We ran TASK on N on O's site with added H near the interface of amorphous Al2O3 on β-Ga2O3(-201) (β-Ga2O3, d = 3.3 Å from interface 1) (remark: one site in one model; a metastable level in HSE06; the passivant doesn't stay bonded at the defect; its depth differs with its charge; the same calculation in HSE06 missed its lab check) and found that its (+4/+3) CTL referenced to the VBM of β-Ga2O3 is 0.39 eV.
We ran DD-r2SCAN on a F–C defect pair (FO–CSi) in low quartz (SiO2) (N↑ − N↓ equivalent to 1 μB at q = 0 and 0 μB at q = -1, higher-lying local minimum at q = -1) (remark: it has rearranged away from the named sites; such barriers missed their lab check, and real ones can be far lower) and found that its classical thermal barrier for electron capture from the 1D configuration-coordinate model, starting charge state 0 is 0.00 eV and its ΔE_b for e⁻ capture (Marcus), initial charge state 0 is 0.00 eV.
When Li replacing Zn at a full screw dislocation in ZnS (F-43m, #216) (Burgers vector 1/2⟨110⟩, line along ⟨110⟩, core structure: shuffle set, in the middle of a six-membered ring, one defect per 15.2 Å of line) is calculated with HSE06 on r2SCAN geometries (remark: not checked against measurements), the lowest-formation-energy charge state in the dislocation core, E_F at midgap is -1 e, the equilibrium charge state q in the bulk for E_F = E_VBM + E_g/2 is -1 e and the (0/-1) transition level above the bulk valence band maximum for the defect at the dislocation core is 0.23 eV.
When the reaction Sb(CH3)3(g) → Sb(CH3)2* + CH3* (dissociative adsorption) at neighbouring atoms of two dimers in one row (bare Si and bare Si) on otherwise H-covered Si(001) with a (2×1) reconstruction (A = 2.36 nm² per surface cell) is calculated with r2SCAN+rVV10, the product-state bond length of the newly formed Sb–Si bond is 2.60 Å and the product-state bond length of the newly formed C–Si bond is 1.89 Å.
When a C–C defect pair (CSi–CSi) in β-Si3N4 (N↑ − N↓ equivalent to 1 μB at q = +1 and 0 μB at q = 0, higher-lying local minimum at q = +1) is calculated with DD-r2SCAN (remark: the pair isn't bound at some charges; from an extrapolated curve; such barriers missed their lab check, and real ones can be far lower), the classical hole capture barrier at charge 0 from the configuration coordinate diagram is 0.06 eV.
We ran HSE06 on r2SCAN geometries on an In atom (bonded to 6 O at 2.14 to 2.29 Å) in amorphous In-Zn oxide (In:Zn = 5:1) (defect-free, quenched sample 7) (remark: such values missed their lab check, which had only other elements; a learned potential made the glass) and found that its QCC C_Q for In-115 is 161 MHz.
When the aqueous cleavage of the Si-As bond of SiH2(OH)-AsH2 (a cluster model of arsenic-doped silicon) by HF with H3O⁺ (microsolvated by 3 additional H2O, c(preassociated etchant) = 1 mol/L, associative path) is calculated with B3LYP-D4/C-PCM (remark: this method missed its lab check), the ΔG at 25 °C from the lower to the upper of the two points defining the ωB97M-V barrier is 54.7 kJ/mol.
We ran optB88-vdW//rev-vdW-DF2 on Pt(CH3C(O)CHC(CH2)O)(acac)* → Pt(acac)* + CH3C(O)CHC(CH2)O* on the Pt(111) surface (acac: acetylacetonate) (remark: this method puts whole depositions too far uphill) and found that its ΔE_r (each adsorbed species calculated separately) is 0.58 eV.
We ran DFT-r2SCAN on an O atom (bonded to 3 Ga at 1.81 to 2.15 Å) in a-Ga2O3 (no defects, quench #6) (remark: such values missed their lab check; a learned potential made the glass) and found that its ¹⁷O C_Q is 3.57 MHz and its EFG tensor asymmetry is 0.76.
We ran r2SCAN+rVV10//rev-vdW-DF2 on CH3CH2I* → CH2CH2I* + H* on Ru(0001) with 3.1 Me-amd per nm² (1.59 nm² cell, Me-amd: N,N'-dimethylacetamidinate) (remark: the same calculation in rev-vdW-DF2 missed its lab check on clean surfaces' barriers; any barrier to entering the layer is left out; only an estimate, as no saddle converged; a reactant or product has no intact minimum; further bonds break past the saddle) and found that its transition-state energy relative to the gas-phase reactant is -0.14 eV.
We ran RPBE//rev-vdW-DF2 on Ni(CO) adsorbed on Ni-terminated δ-Ni2Si(100) (axes b < a < c) precovered with 15.3 Si per nm² (1.05 nm² cell) (remark: the same calculation in rev-vdW-DF2 missed its lab check on clean surfaces) and found that its E_f (vs. Ni(s), CH4(g), H2O(g), H2(g)) is 1.14 eV and its adsorption energy penalty vs. the clean surface (positive = weaker binding) is 0.03 eV.
When a metal with a share of the trapped electrons at interstitial H (charge -1; with two electrons trapped on metals) in low-density non-crystalline InGaZnO4 (mass density 4.75 g/cm³) is calculated with LAK ΔSCF on r2SCAN geometries (remark: not checked against measurements; a learned potential made the glass; some sites may ionize in a larger cell; some sites aren't minima in HSE06; most sites include a lasting rearrangement of the glass; most sites are probably less stable than at charge +1), the Ga 2p binding energy shift scatter (1σ, 6 sites where the selected atom is Ga) is 0.23 eV.
When interstitial C near the interface of Al2O3 on 4H-SiC(0001) (4.4 Å into the amorphous Al2O3 from interface 2, the C face, (000-1), of 4H-SiC against Al2O3, bonded to 1 Al + 2 O at charge +2, bonded to 3 Al + 1 O at charge -2) is calculated with HISS (remark: one site in one model; includes a wider rearrangement of the stack; the same calculation in HSE06 missed its lab check), the +2/0 CTL referenced to the 4H-SiC VBM is 1.83 eV and the 0/-1 CTL referenced to the 4H-SiC VBM is 2.15 eV.
When RhAl-on-RhAl(110) ALD (thermal, Al/Rh-terminated starting surface, [RhCl(PF3)2]2 → AlCl3 → H2) (doses: 10 Pa for 2 s then 100 Pa for 10 s then 100 Pa for 10 s, with 5 s purges) is calculated with a mean-field microkinetic model on r2SCAN+rVV10//rev-vdW-DF2 (worse than guessing on published processes) (remark: this model missed its lab check; growth from the precursor alone may be false; self-limited growth, off the film's composition, with solid Rh2P favoured; not yet steady), the net Rh atom uptake per ALD cycle at 300 °C is 4.8 atoms/nm².
When an extra Bi atom in amorphous Ru50Ta50 (relaxed from the largest voids, mean over sites) is calculated with RPBE on r2SCAN geometries (remark: not checked against measurements; a learned potential made the glass), the solution energy referenced to bulk Bi is 2.37 eV.
When the formation of the [Ag(C5H7O2)(OH)]⁻ anion by H⁺ release from aqueous [Ag(C5H7O2)(H2O)] (ligand, in any protonation state: acetylacetonate) is calculated with PBE0-D3(BJ)/SMD//B3LYP-D4 with no outer waters and a literature proton hydration energy (remark: the same calculation in ωB97M-V/SMD missed its lab check; the method's mean absolute error on like measurements is 4.1 log units), the acid dissociation exponent at 25 °C is 13.1.
We ran transition-state theory on r2SCAN+rVV10 on the reaction Ge-H* + Si2Cl6 → Ge-Cl* + SiH(SiCl3)Cl2 (ligand's swap with surface hydrogen; SiCl3 = trichlorosilyl) on Ge(100)-(2×1), with one H on each dimer atom (1.28 nm² cell) (remark: not checked against measurements) and found that its log10 of the rate coefficient in s⁻¹ for crossing the barrier out of the adsorbed state at 300 °C is 0.8 and its log10 of the rate coefficient in s⁻¹ for crossing the barrier out of the adsorbed state at 400 °C is 2.6.
We ran LAK on r2SCAN geometries on an O atom (bonded to 1 In and 3 Ga; 3.17 Å from the defect) at interstitial H (charge -1; as a hydroxyl; nearest metals Ga at 2.3 Å, Ga at 2.5 Å, Ga at 2.6 Å, Ga at 2.7 Å and Ga at 2.7 Å) in amorphous In-Ga oxide (In:Ga = 1:5) (remark: such values missed their lab check; a learned potential made the glass; metals trap two of the electrons, and in HSE06 such forms are almost never as stable as charge +1; includes a lasting rearrangement of the glass) and found that its ¹⁷O C_Q is 2.32 MHz.
We ran DFT-r2SCAN on tin impurity atoms dissolved in Pd2Si (P-62m, #189) (rich limits from the elemental reference phases or the onset of spontaneous vacancy formation, neglecting secondary compound phases) (remark: this method missed its lab check; this route is in doubt) and found that its Pd-rich equilibrium activation enthalpy of diffusion via V_Pd, with its most stable site as the zero of energy is 5.67 eV and its equilibrium E_a for Pd-vacancy-assisted diffusion from the ground-state site, Si-rich is 1.53 eV.
When C on O's site next to Sc on Hf's site in HfZrO4 (Pc) (polar orthorhombic phase, Hf and Zr in alternate (001) planes, charge +1, on the O site with 2 Hf at 2.04 to 2.13 Å and 1 Zr at 2.17 Å) is calculated with DFT-r2SCAN (remark: such values missed their lab check, which had only other elements; the ground state's spin is unsure), the initial-state Hf 4f BE shift vs. pristine bulk (one atom, 2.8 Å from defect center) is 0.28 eV, the initial-state Zr 3d BE shift vs. pristine bulk (one atom, 3.2 Å from defect center) is -0.47 eV, the initial-state Zr 3d BE shift vs. pristine bulk (one atom, 3.3 Å from defect center) is 0.23 eV, the initial-state Zr 3d BE shift vs. pristine bulk (one atom, 3.9 Å from defect center) is 0.31 eV and the initial-state Zr 3d BE shift vs. pristine bulk (one atom, 5.4 Å from defect center) is 0.34 eV.
When vacant O site in amorphous Sn–Zn oxide (Sn:Zn = 2:1) is calculated with HISS (remark: a learned potential made the glass; not checked against measurements; only 4 of 12 sites gave a value; in r2SCAN it would probably ionise first at most sites; a larger cell would probably lower r2SCAN's barrier at most sites), the standard deviation across sites of the minimum activation energy for a single vacancy jump, in the 0 charge state is 0.61 eV.
When a surface Ta atom (bonded to 3 N, and to Cl of the adsorbate; level with the adsorbate-free surface's top heavy atom; one of 6 alike) beside reacted MoCl5 (split into Cl2Mo (on Ta) and 3 × Cl (on Ta)) on bare θ-TaN(0001), ending in Ta (at a coverage of 1.12/nm²) is calculated with RPBE ΔSCF on r2SCAN+rVV10 geometries (remark: its lab check passed, but had no case like this; the surface is metastable, as it has a lower form; other products may be lower), the Ta 4f7/2 chemical shift referenced to the substrate's own Ta 4f7/2 line is -0.49 eV.
When the O-O pair (O off-centre on a vacant Ni site) in NiSi (Pnma) (MnP type structure, 96-site supercell, 2.50 Å apart, on lattice sites 2.65 Å apart, sharing no host neighbours, each O beside 3 Si) is calculated with DFT-r2SCAN, the shortest of the 2 different O off-centering distances d_off is 1.14 Å and the longest of the 2 different O off-centering distances d_off is 1.20 Å.
We ran RPBE on r2SCAN geometries on vacancy-assisted Cd migration in TiSi2 (Fddd, #70) (substituting for Si, as a complex with a vacant Si site, axes ordered a < b < c) (remark: not checked against measurements) and found that its solute–vacancy binding energy (positive = attractive) is 0.54 eV.
When an N atom (in C2H6N; bonded to 2 C, and to Ti of the surface) of the adsorbed product of the step ZrCp(NMe2)3 → Zr(C5H5)(NMe2)2* + NMe2* on bare TiN(100) (coverage 0.86 per nm²) is calculated with r2SCAN ΔSCF on r2SCAN+rVV10 geometries (remark: its lab check passed, but had no case like this; the program warned about the relaxation's electronic state; the product may have lower forms; the hole is probably overscreened in this small cell), the N 1s binding energy (referenced to the Fermi level, calibrated to one measured line) is 397.97 eV, the N 1s chemical shift referenced to the substrate's own N 1s line is 0.75 eV and the final-state term of ΔE_B(N 1s) relative to the substrate peak is 1.06 eV.
When a vacancy–O defect pair (VGa–OP) in cubic GaP (charge 0, spin 1, about C3v symmetry, nucleus: P with 3 Ga at 2.34 to 2.36 Å, with the most spin, mean of 3 alike) is calculated with r2SCAN on HSE06 geometries (remark: the isotropic part lacks core polarization), the ³¹P Fermi contact hyperfine constant is 263 MHz and the anisotropic part of the ³¹P hyperfine tensor, (A∥ − a_iso)/2 is 70.9 MHz.
When a free-standing (001) film of 6 cation layers cut from antipolar orthorhombic (Pbca) HfO2 (indexed on a 10.0 × 5.2 × 5.0 Å cell, bare, doped with 2 Gd for Hf and 1 O vacancy per 52 Å² cell, dopants in the outermost cation layer) is calculated with LDA on r2SCAN+rVV10 geometries (remark: not checked against measurements), the dopant solution energy (bixbyite Gd2O3 consumed, monoclinic HfO2 formed) is -0.432 eV per Gd and the doping-induced change in the vacuum level difference (dopant-side surface minus opposite surface) is -1.66 eV.
We ran HSE06 on r2SCAN geometries on an O atom (bonded to 2 In and 2 Ga at 1.88 to 2.26 Å) in a-In-Ga-O (cation ratio In:Ga = 1:1) (no defects, quench #8) (remark: such values missed their lab check; a learned potential made the glass) and found that its ¹⁷O C_Q is 2.29 MHz.
We ran rev-vdW-DF2//r2SCAN+rVV10 on bare Au(111) following chlorine adsorption, 20.6 × 10¹⁴ cm⁻² Cl added (surface area of 0.87 nm² per cell) (remark: a lower structure may exist; a rebuilt layer, which a real surface needn't reach; r2SCAN+rVV10 missed its lab check on level shifts) and found that its WF is 6.82 eV and its modification-induced work function change, ΔΦ is 1.38 eV.
When one Ar atom in amorphous As2Se3 (at one cell's bottleneck, centred 2.2 Å from the nearest atom of the undisturbed glass, closest contact Ar to As 2.95 Å) is calculated with r2SCAN+rVV10 (remark: a learned potential made the glass; the top is approximate, as no saddle converged), the length of the activated jump is 4.9 Å, the largest net atomic displacement in the glass network on barrier crossing is 2.3 Å, the diffusion barrier of that individual hop from its less stable site, with coarser settings is 0.12 eV and the activation energy for that single hop out of the deeper well (coarser computational settings) is 0.88 eV.
We ran DFT-r2SCAN on an O atom (bonded to 1 In and 2 Ga; 2.43 Å from the defect) at interstitial H (charge +1; as a hydroxyl; nearest metals Ga at 2.3 Å, Ga at 2.4 Å, In at 2.5 Å, Ga at 3.0 Å and In at 3.0 Å) in a-In-Ga-O (cation ratio In:Ga = 1:2) (remark: such values missed their lab check; a learned potential made the glass; the sign means little, as η is near 1) and found that its ¹⁷O C_Q is -3.09 MHz and its EFG tensor asymmetry is 0.97.
We ran DFT-HSE06 on a N–Ba defect pair (NO–BaHf) in baddeleyite-type HfO2 (charge-state-specific ground-state geometry) (remark: the supercell may bias an open shell's anisotropy; not checked against measurements) and found that its ε(+3/+2) − E_VBM at ΔV/V = -1.5% (hydrostatic) is 1.241 eV, its ε(+3/+2) − E_VBM at ΔV/V = +1.5% (hydrostatic) is 1.329 eV, its thermodynamic transition level ε(+3/+2) relative to the valence band maximum under -2% biaxial strain in the (001) plane is 1.311 eV, its thermodynamic transition level ε(+3/+2) relative to the valence band maximum under +2% biaxial strain in the (001) plane is 1.296 eV, its (+3/+2) charge transition level above the VBM at -1% strain under uniaxial stress along [100] is 1.311 eV and its (+3/+2) charge transition level above the VBM at +1% strain under uniaxial stress along [100] is 1.251 eV.